Calculated properties

r2SCAN meta-GGA gives Mg3CuTi4N8 (space group #1) a near-Fermi-level density of states (DOS, window half-width ≈ 0.4 eV) of 0.071 states/eV per atom.
HSE03 predicts that Sr2ScTaO6 (space group #123) (cell parameters taken from Ba2ScTaO6) has a calculated direct band gap of 2.702 eV.
DFT (PBEsol) gives Zr3FeSe6 (space group #148) a formation energy per atom of -1.18 eV atom⁻¹.
DFT (PBEsol) gives ScHfNi4Al2 (space group #187) a near-Fermi-level density of states (DOS, window half-width ≈ 0.2 eV) of 0.733 states/eV per atom, a G_Hill of 57.90 GPa, a Young's modulus E in the Hill approximation of 153.7 GPa, an elastic tensor component C11 of 236.7 GPa, an elastic tensor component C12 of 117.6 GPa and an elastic tensor component C13 of 103.2 GPa.
G0W0+BSE gives HgI (dimercury diiodide) (space group #139) ((001) plane strained biaxially by -1%) an index of refraction at 589 nm (excitons included) of 3.220.
r2SCAN meta-GGA gives Ni3Cu2Al (space group #12) an atomic volume of 11.1 Å³ per atom.
HSE06 hybrid DFT predicts that Sc3InAl2N6 (space group Amm2) (-2.4% uniaxial strain along [010]) has a maximum distance from N to its first-shell neighbors of 2.376 Å and a mean ε_trans of 0.665 %.
SOGGA11 gives Co3Pt5 (space group #65) (ferromagnetic (100) planes stacked antiferromagnetically) a magnetization M of 0.00 μ_B/atom.